[rev-vdW-DF2] subsurface O interstitial in Ru(0001), the most weakly bound atom of an adsorbed layer of 10.5 O atoms/nm² (6 per cell), with the others left on the surface, most stable site up to 2.15 Å deep (remark: this method missed its lab check on pure metals): ΔE relative to on-surface O = 2.48 eV
[optB86b-vdW] 6-layer WSe₂ in AbA BcB AbA CaC AbA BcB stacking, sites lettered from the bottom, anions in capitals (remark: not checked against measurements): computed bandgap = 1.05 eV
[r2SCAN on r2SCAN+rVV10 geometries] wurtzite (B4) ZnO with a bare (101̄0) surface, surface O atom (bonded to H and 3 Zn; level with the adsorbate-free surface's top heavy atom) beside reacted hexafluoroacetylacetone (enol) (split into C5HF6O2 (on Zn) and H (on O)), coverage 0.75 per nm² (remark: other products may be lower): ground-state partial charge on O from Bader analysis = -1.28 e, Bader charge of O with the core hole (hole charge included) = -0.84 e
[optB88-vdW//rev-vdW-DF2] dissociation of adsorbed SiH₄ into SiH₃* and H* on Ir(211) bearing 1.6 hexafluoroacetylacetonate per nm², 1.82 nm² cell, hfac: hexafluoroacetylacetonate (remark: the same calculation in rev-vdW-DF2 missed its lab check on clean surfaces' barriers; it may split as it lands; the saddle is mainly another motion than the bond's breaking; a reactant or product has no intact minimum): activation energy (Ea) relative to the adsorbed reactant state = 0.27 eV
[rev-vdW-DF2] bare tetragonal SrTiO3(001), SrO-ended, ordered monolayer of the phosphonic acid C8H19O3P (R-PO(OH)2 → RPO3H* + H*, R = octyl, H* on a surface anion) (remark: not checked against measurements; a small difference, which magnifies errors): energy change per molecule added on taking the packing density from 3.30 to 4.95 per nm² (negative if energy is released) = -2.9 eV
[PBEsol ΔSCF on r2SCAN geometries] orthorhombic-phase Hf₀.₅Zr₀.₅O₂ layer contacted on both sides by W(001), with oxygen added at 6.0 atoms nm⁻², Zr atom (bonded to 7 O at 2.05 to 2.49 Å; 2.3 Å from the defect's centre; 3.0 Å into the orthorhombic Hf0.5Zr0.5O2 from the electrode's outer plane that the polarization points towards) at an O vacancy (2.1 Å into the orthorhombic Hf0.5Zr0.5O2 from the electrode's outer plane that the polarization points towards) in a stack (remark: atoms' shifts narrowly missed their lab check; one small model of the interface; the stack has a lower, rebuilt form; without the defect, a final state screened by an electron from the metal, up to 1 eV under the poorly screened one; a final state screened by an electron from the metal, up to 1 eV under the poorly screened one): Zr 3d core-level shift relative to the same atom in the defect-free structure = 0.21 eV, initial-state term of ΔEB(Zr 3d) relative to the same atom in the defect-free model = 0.29 eV, ΔEB^final(Zr 3d), screening term only, vs. the same atom without the defect = -0.08 eV
[HSE] Li-Ta co-doped wurtzite GaN with 16.7% Li and 16.7% Ta on the cation sites, stress-free, one quasi-random Ga32Li8Ta8N48 cell, single domain (remark: the same calculation in r2SCAN+rVV10 missed its lab check; functionals disagree widely): piezoelectric strain constant d33 = 6.9 pm/V, effective d33,f of a film clamped by its substrate, along c = 4.62 pm/V
[optB86b-vdW on r2SCAN geometries] Ru₂Al₃ intermetallic [I4/mmm], V dissolved, rich limits set by the pure elements or spontaneous vacancies, ignoring other compounds (remark: the same calculation in r2SCAN missed its lab check; this route is in doubt): activation energy for Ru-vacancy-mediated diffusion at equilibrium under Ru-rich conditions, referenced to the most stable site = 7.50 eV, Q (V_Ru mechanism, equilibrium, Al-rich, from the most stable site) = 3.69 eV
[r²SCAN] Mo [Im-3m], ordered alloy with Ni on 1 of 16 Mo sites, neutral Mo15Ni cell of symmetry Pm-3m, in tension along [100], other stresses relaxed: deformation energy ΔE at 12.5% strain in tension = 187.4 meV atom⁻¹, deformation energy ΔE at 13.8% strain in tension = 215.3 meV atom⁻¹, deformation energy ΔE at 15% strain in tension = 241.7 meV atom⁻¹
[rev-vdW-DF2] surface reaction W(CH₃)₆* → W(CH₃)₅* + CH₃* over Si-terminated tetragonal WSi₂(112) pre-covered by 6.4 Cl atoms per square nanometre, 1.24 nm² cell (remark: this method missed its lab check on clean surfaces' barriers; the layer has a lower arrangement that the search missed; the surface itself rearranges; the layer rearranges into a higher form than its reference, and a lower one may exist; may include a further rebuilding of the surface; any barrier to entering the layer is left out; no saddle, as the path falls straight to the products; further bonds break past the saddle): maximum energy along the proposed reaction path, relative to the gas-phase reactant = -0.36 eV
[r2SCAN+rVV10] Be-Ge co-doped h-BN-like GaN (16.7% Be, 16.7% Ge of cation sites), constrained to be planar, stress-free, one quasi-random Ga32Be8Ge8N48 cell: mean net Bader charge of Ga = 1.70 e, mean net Bader charge of Be = 1.74 e, mean net Bader charge of Ge = 2.09 e, mean net Bader charge of N = -1.77 e
[HSE] cubic calcium difluoride, germanium interstitial, in the lowest form on its migration path (remark: not checked against measurements): relaxation volume ΔV_rel of the 0 charge state = 35.9 Å3
[B3LYP-D4/C-PCM] the aqueous cleavage of the Ge-O bond of Ge(GeH3)3-OGeH3 (a cluster model of germanium's native oxide) by HF with H3O⁺, 3 further explicit waters, etchant at 1 mol/L, its parts already together, associative path (remark: this method missed its lab check): Gibbs free energy rise ΔG (25 °C, between the two barrier-defining points of ωB97M-V) = 15.6 kJ/mol
[transition-state theory on r2SCAN+rVV10] amorphous SiO2 with 4.1 OH per nm², reaction O-H* + SiMe(NMe2)3 → O-SiMe(NMe2)2* + HNMe2 (first ligand exchange), 1.45 nm² cell (remark: this method missed its lab check on barriers; one patch of a glass that a learned potential made): lg(k/s⁻¹) for passage over the barrier from the adsorbed state at 100 °C = 0.3, lg(k/s⁻¹) for passage over the barrier from the adsorbed state at 200 °C = 3.0, lg(k/s⁻¹) for passage over the barrier from the adsorbed state at 300 °C = 4.7, lg(k/s⁻¹) for passage over the barrier from the adsorbed state at 400 °C = 5.9
[HSE] N dangling bond (backed by three Ga) near the interface of Si₃N₄ on the polar faces of GaN, 0.8 Å into the GaN from interface 2, the N face, (000-1), of GaN against Si3N4, total charge 0, reaction: N• + H2 → N-H + H (remark: one path at one site in one model; not checked against measurements): ΔE(∞), reactants and products each at infinite separation = -0.32 eV
[r²SCAN] amorphous indium-zinc oxide (1:1 In:Zn), O atom (bonded to 3 In and 1 Zn; 2.87 Å from the defect) at an O vacancy holding two H (charge +2; as one H on metal and a hydroxyl; the missing O was bonded to 3 In and 1 Zn; nearest metals Zn at 1.8 Å, In at 2.2 Å, In at 2.3 Å, In at 2.8 Å and In at 3.0 Å) (remark: such values missed their lab check; a learned potential made the glass): nuclear quadrupole coupling constant C_Q of ¹⁷O = -0.88 MHz, asymmetry parameter η of the electric field gradient tensor = 0.81